Simulation summary

| crystal | symmetry | case | method | remark | calculated band gap [eV] | measured |
|---|---|---|---|---|---|---|
| Ca3Y3As2PS3 | Cm | - | r2SCAN+D3(BJ) | - | 0.7 | - |
| L12 TiAl3 | Pm-3m | +0.75% biaxial strain in the (001) plane | HSE06 hybrid DFT | - | 0.0 | unstrained TiAl3 (phase not stated): band gap = 0 eV (metallic, no gap) |
| Au6CuAl2 | C2/m | ε_biax = +3.6% in the (001) plane | HSE06 hybrid DFT | - | 0.0 | - |
| Fe6O | P-31m | - | DFT-LDA | - | 0.0 | - |
| I2Br | C2 | +1% axial strain along [100] at fixed cross-section | GLLB-SC | - | 2.2 | - |
| γ-manganese(II) sulfide | - | parallel magnetic moments | BLYP | doubtful: the gap is so narrow that the bands may be crossed or inverted | 0.1 | - |
| Y2Ga3 | Cmcm | - | HISS | - | 0.0 | - |
| lithia | Pnma | under an applied pressure of 8 GPa | HSE06 hybrid DFT | - | 8.4 | Li2O (Fm-3m) at ambient pressure: band gap = 8.0 eV (single crystal) |
| Cu4Cd2SnSiS2Se6 | Cm | ε_[001] = +2%, uniaxial | vdW-DF3-opt1 | doubtful: the gap is so narrow that the bands may be crossed or inverted | 0.0 | - |
| Cu2NI | P-6m2 | - | AM05 | - | 0.0 | - |
| PtNi3Se6 | R3 | - | M06-SX | - | 0.0 | - |
| BaAg2SiS3Se | Cmm2 | - | DD-RSH-CAM | - | 2.4 | - |
| C3Se8 | P-1 | - | M05 | - | 2.7 | - |
| Pd10SeS7 | P1 | +2% uniaxial strain along [010] | HSE06 hybrid DFT | - | 0.0 | - |
| rock-salt CaO | Fm-3m | - | rVV10 | - | 3.6 | band gap = 6.9 eV (direct, from optical data) |
| V6NiBi2 | P-62m | - | HSE06 hybrid DFT | - | 0.0 | - |
| CoGaAl2 | Cmcm | -2% biaxial strain in the (010) plane | HSE06 hybrid DFT | - | 0.0 | - |
| Sn3SeSTe | C2/c | - | DFT-LDA | - | 0.0 | - |
| C4H6N4O3S2 | P-1 | ε_biax = -1.5% in the (100) plane | mBEEF | - | 3.7 | - |
| TiFe2Al | P4/mmm | ε_biax = -1.5% in the (100) plane | r2SCAN meta-GGA | - | 0.0 | - |
| fluorine | Fmmm | - | PBEsol+D3(BJ) | - | 2.8 | - |
| Zr2Te | Cmcm | ε_biax = -1.5% in the (010) plane | HSE06 hybrid DFT | - | 0.0 | - |
| Na2AlH5 | P4/mmm | - | r2SCAN0 | - | 4.0 | - |
| NbMoCu2Al4 | C222 | - | r2SCAN+SOC | - | 0.0 | - |